{"formula": "4H-SiC", "sg": "P63mc", "case": "B on Si's site next to Sc on Si's site, 4H polytype, charge -1, spin 1/2, on the hexagonal site of Si and the quasi-cubic site of Si, about Cs symmetry, nucleus: C with 1 B at 1.69 Å, 2 Si at 1.88 Å and 1 Sc at 2.15 Å, with the most spin", "xc": "hybrid DFT (HSE06)", "principal ¹³C hyperfine value (smallest in size) [MHz]": 18.1, "principal ¹³C hyperfine value (middle in size) [MHz]": 18.6, "principal ¹³C hyperfine value (largest in size) [MHz]": 191, "core-polarization part of the isotropic ¹³C hyperfine coupling [MHz]": -66.4}
{"formula": "cubic diamond (C)", "case": "C_{i}–S_{C} complex, charge +1, spin 1/2, about C1 symmetry, nucleus: C with 4 C at 1.47 to 1.60 Å, 2.16 Å from the atom with the most spin", "xc": "hybrid DFT (HSE06)", "principal ¹³C hyperfine value (smallest in size) [MHz]": 61.1, "principal ¹³C hyperfine value (middle in size) [MHz]": 62.9, "principal ¹³C hyperfine value (largest in size) [MHz]": 79.3, "core-polarization part of the isotropic ¹³C hyperfine coupling [MHz]": -4.14}